Simulation summary

[DFT-r2SCAN] W3Ge2Si4 in Fmm2, biaxially strained by +1.6% in the (010) plane (remark: doubtful): near-Fermi-level density of states (DOS, window half-width ≈ 0.2 eV) = 0.104 states/eV per atom
[SevenNet-0 (machine-learned potential)] KBaZrNbO6 in F-43m, under biaxial strain of +1.6% in the (001) plane, other dimensions fixed: E_strained − E_unstrained = 8.635 meV atom⁻¹, mean biaxial stress (tension positive) = 5.760 GPa
[DFT-r2SCAN] InGa3Al2N6 in Pm, ε_[010] = +1%, uniaxial: calculated bandgap energy = 1.92 eV
[DFT-PBE] SnSi5C6 in P3m1, ε_[0001] = -1%, uniaxial: average strain perpendicular to the loading direction = 0.111 %